Computed values

formula; symmetry; case; theory; mean nearest-neighbour distance [Å]; film thickness measured between the outermost atomic centers [Å]; minimum interatomic distance [Å]
TiNi3Zn2; P4/mmm; (110) surface, 5.8 Å film; r²SCAN; 2.444; 4.398; 2.389
(110)-oriented Al₂RhNb surface; P4/mmm; 10.4 Å slab; r²SCAN; 2.594; 8.390; 2.509
Ti2PtAgAl2; P-6m2; (11-20) surface, 8.8 Å film; r²SCAN; 2.608; 7.051; 2.488
(100)-oriented Mg₂BaO₃ surface; Immm; 8.9 Å slab; HSE; 2.101; 7.306; 1.932
trizinc diantimonide (Zn₃Sb₂); P1̄; (100) surface plane, 16.9 Å slab; GGA-PBEsol; 2.580; 15.68; 2.488
Sc2Au2Zn3; C2/m; (100) surface, 13.2 Å film; r²SCAN; 2.599; 11.22; 2.437
Ag3Sn; P63/mmc; (0001) surface, 4.7 Å film; r²SCAN; 2.947; 2.406; 2.947
KGeF2Cl; P21/m; (010) surface, 5.9 Å film; HSE; 2.091; 5.496; 1.808